DFT results

## cubic pyrochlore Cd2Nb2O7, gap: HSE06, wavelength: 589, thickness: 500
r²SCAN with independent particles and HSE06's gap, at long wavelengths results
independent-particle refractive index in the long-wavelength limit: 2.27
static birefringence Δn (IPA): 0.000

## Ti4O7 (P1, no. 1), gap: own, wavelength: 589, thickness: 30
r²SCAN+U with independent particles and r²SCAN+U's gap, at long wavelengths results
independent-particle refractive index in the long-wavelength limit: 3.03
static birefringence Δn (IPA): 0.520